Q: What does RPBE give for rhombohedral Pd4GaAl4 [R-3m] (remark: −0.75 eV on another face)?
A: The energy of adsorption of CO (GGA-RPBE) is -0.53 eV.